Calculated properties

* GaScN2 [P3m1, #156], using the GaAlN2 cell parameters: PBEsol (remark: without LO-TO splitting) top zone-centre optical mode 753 cm-1